With r2SCAN+D4, we obtain for Ca₂AsF (Pmmn) a mean electronic relative permittivity of 5.843 and a long-wavelength refractive index (mean over directions) of 2.417.

With DFT-PBEsol, we obtain for RuWO₄ (I4₁md) a lowest optical phonon at the zone centre (negative if imaginary) of 137.6 cm⁻¹.

Calculations on SnGe2C5 (R3m) with hybrid DFT (HSE06) (remark: doubtful: it includes the strain energy of another functional's geometry) yield an energy of formation of 1.08 eV per atom.

Calculations on Ta₂Pd (I4/mcm) (in the Ta₂Ni lattice) with DFT-PBEsol yield a resistivity times mean free path, ρλ (along c) of 8.223 10⁻¹⁶ Ω m².

Calculations on ZrCuSi₂ (P4/nmm) with optB88-vdW yield a computed band gap of 0.00 eV.

When GaSb (zinc blende, F-43m) is measured, the band gap is 0.73 eV (300 K, direct). Calculations on GaSb (Cmc2₁) with hybrid DFT (HSE06) yield a computed band gap of 0.69 eV.

With DFT (LDA), we obtain for La₂Ni₃Ge (P-6m2) (under biaxial strain of -0.5% in the (0001) plane) a computed band gap of 0.00 eV.

Calculations on Sr₄Se₃S (Pm-3m) with WC yield an energy of mixing from SrS and SrSe in the Fm-3m structure of 10.71 meV/atom.

With DFT (r2SCAN), we obtain for Ni₅Cd (P4/mmm) a net moment of 0.54 μB per atom.

With optB88-vdW, we obtain for Rb2PdCl4 (P4/mmm) (on the lattice of K2PdCl4) (remark: doubtful) a hole mass (harmonic mean over directions) of 2.587 m_e.

With r2SCAN+rVV10, we obtain for SnPbSi₂CGe₃ (Cm) a density of states within about 0.2 eV of the Fermi level of 0.075 states/eV per atom.

With DFT (r2SCAN), we obtain for Ge₂Sn₂Si₃C (Amm2) an energy of formation of 0.34 eV per atom.

Calculations on SrBi₂O₄ (R-3m) with r2SCAN+D3(BJ) yield a volume of 19.2 Å³ per atom.

With DFT-PBEsol, we obtain for In₄GeBi₂S (I-42m) a bulk modulus of 41 GPa.

With HISS+SOC, we obtain for SrCu₂Se₂ (P-3m1) (remark: without LO-TO splitting) a top optical phonon of 185 cm⁻¹.

With DFT-PBEsol, we obtain for InGaY₂N₄ (R3m) a lowest optical phonon at the zone centre (negative if imaginary) of 42.96 cm⁻¹.

With DFT-PBEsol, we obtain for CoPd₂Si₆ (P-3m1) a volume of 14.5 Å³ per atom.

With DFT (LDA), we obtain for TaCuNi (P6₃/mmc) (in the TaIrNi lattice) a net moment of 0.00 μB per atom.

Calculations on TiNbWAl (P4mm) with DFT-PBEsol yield an energy of formation of -0.23 eV per atom.

Calculations on BaP (Immm) with DFT (r2SCAN) yield a volume of 35.2 Å³ per atom.

Calculations on Co2Al3 (P-3m1) with r2SCAN+rVV10 yield a volume of 13.3 Å³ per atom.

Calculations on KLiSe (P-6m2) (in the KLiS lattice) with G0W0+BSE yield a refractive index at 589 nm with excitons of 2.045.

With DFT (r2SCAN), we obtain for Zn₃CdP₈ (P1) a volume of 20.5 Å³ per atom.

Calculations on PbGe₈Si₃ (P3m1) (2 GPa) with GFN1-xTB (tight binding) yield a lowest optical phonon at the zone centre (negative if imaginary) of 13.17 cm⁻¹.